DFT results

[DFT-r2SCAN] amorphous In-Ga-Zn-O (In:Ga:Zn = 4:2:3), O atom (bonded to 2 Ga and 1 Zn at 1.81 to 1.95 Å), quenched sample no. 1, free of defects (remark: such values missed their lab check; a learned potential made the glass): NQCC C_Q for ¹⁷O = 4.27 MHz, EFG tensor asymmetry = 0.72
[HSE06 on r2SCAN geometries] amorphous InGaZnO4 of low density (5.24 g/cm³), O atom (bonded to 1 In, 1 Ga and 1 Zn; 3.29 Å from the defect) at an O vacancy holding one H (charge -1; as H on metal; the missing O was bonded to 1 Ga and 2 Zn; nearest metals Zn at 1.6 Å, Ga at 1.7 Å, Zn at 2.1 Å, Zn at 2.8 Å and Zn at 3.7 Å) (remark: such values missed their lab check; a learned potential made the glass; it may ionize in a larger cell; metals trap two of the electrons, and in HSE06 such forms are almost never as stable as charge +1): NQCC C_Q for ¹⁷O = 4.57 MHz
[LAK on r2SCAN geometries] amorphous In-Ga-Zn-O (In:Ga:Zn = 1:1:2), O atom (bonded to 1 Ga and 2 Zn; 2.74 Å from the defect) at interstitial H (charge -1; as H on metal; nearest metals Zn at 1.7 Å, In at 2.0 Å, Zn at 2.5 Å, Ga at 3.1 Å and Zn at 3.1 Å) (remark: such values missed their lab check; a learned potential made the glass; usually not the lowest form at this charge; the sign means little, as η is near 1): NQCC C_Q for ¹⁷O = 4.36 MHz
[LAK on r2SCAN geometries] amorphous oxide of In and Zn in the atomic ratio 1:3, O atom (bonded to 3 In and 1 Zn; 3.33 Å from the defect) at interstitial H (charge +1; as a hydroxyl; nearest metals Zn at 2.5 Å, Zn at 2.5 Å, Zn at 2.5 Å, Zn at 2.6 Å and Zn at 2.7 Å) (remark: such values missed their lab check; a learned potential made the glass): NQCC C_Q for ¹⁷O = -2.03 MHz
[DFT-r2SCAN] amorphous Ga2O3, O atom (bonded to 3 Ga; 2.65 Å from the defect) at an O vacancy holding two H (charge +2; as one H on metal and a hydroxyl; the missing O was bonded to 4 Ga; nearest metals Ga at 1.8 Å, Ga at 2.1 Å, Ga at 2.2 Å, Ga at 2.4 Å and Ga at 3.3 Å) (remark: such values missed their lab check; a learned potential made the glass): NQCC C_Q for ¹⁷O = 5.50 MHz, EFG tensor asymmetry = 0.46
[DFT-r2SCAN] amorphous oxide of Ga and Zn in the atomic ratio 1:5, O atom (bonded to 4 Zn at 1.93 to 2.05 Å) (the lower in coupling of 2 such), quenched sample no. 2, free of defects (remark: such values missed their lab check; a learned potential made the glass): NQCC C_Q for ¹⁷O = -2.72 MHz, EFG tensor asymmetry = 0.21
[LAK on r2SCAN geometries] amorphous In-Ga-Zn-O (In:Ga:Zn = 1:3:6), O atom (bonded to 3 Zn; to 4 Zn without the defect; 1.90 Å from the defect) at interstitial H (charge +1; as a hydroxyl; nearest metals Zn at 2.4 Å, Zn at 2.5 Å, Zn at 2.6 Å, Zn at 2.8 Å and Zn at 2.9 Å) (remark: such values missed their lab check; a learned potential made the glass; includes a lasting rearrangement of the glass): NQCC C_Q for ¹⁷O = 2.70 MHz
[HSE06 on r2SCAN geometries] amorphous In-Ga-Zn-O (In:Ga:Zn = 2:1:2), O atom (bonded to 1 In, 1 Ga and 1 Zn; 3.75 Å from the defect) at interstitial H (charge -1; as a hydroxyl; nearest metals Zn at 2.3 Å, Ga at 2.5 Å, Ga at 2.5 Å, Zn at 2.6 Å and Zn at 2.8 Å) (remark: such values missed their lab check; a learned potential made the glass; metals trap two of the electrons, and in HSE06 such forms are almost never as stable as charge +1): NQCC C_Q for ¹⁷O = 4.39 MHz
[HSE06 on r2SCAN geometries] amorphous In-Ga-Zn-O (In:Ga:Zn = 1:3:2), O atom (bonded to 2 In, 1 Ga and 1 Zn at 1.81 to 2.31 Å), quenched sample no. 3, free of defects (remark: such values missed their lab check; a learned potential made the glass; the sign means little, as η is near 1): NQCC C_Q for ¹⁷O = 3.27 MHz
[HSE06 on r2SCAN geometries] amorphous oxide of In and Ga in the atomic ratio 3:1, O atom (bonded to 3 In at 2.04 to 2.07 Å), quenched sample no. 3, free of defects (remark: such values missed their lab check; a learned potential made the glass): NQCC C_Q for ¹⁷O = 5.95 MHz
[HSE06 on r2SCAN geometries] amorphous In-Ga-Zn-O (In:Ga:Zn = 2:1:1), O atom (bonded to 3 In; 2.76 Å from the defect) at interstitial H (charge -1; as a hydroxyl; nearest metals In at 2.6 Å, Zn at 2.6 Å, In at 2.6 Å, In at 2.6 Å and Zn at 2.7 Å) (remark: such values missed their lab check; a learned potential made the glass; it may ionize in a larger cell; metals trap two of the electrons, and in HSE06 such forms are almost never as stable as charge +1): NQCC C_Q for ¹⁷O = 6.36 MHz
[r2SCAN with semicore states] amorphous In-Ga-Zn-O (In:Ga:Zn = 2:2:1), O atom (bonded to 2 In and 2 Zn at 1.97 to 2.19 Å), quenched sample no. 5, free of defects (remark: such values missed their lab check; a learned potential made the glass): NQCC C_Q for ¹⁷O = -3.01 MHz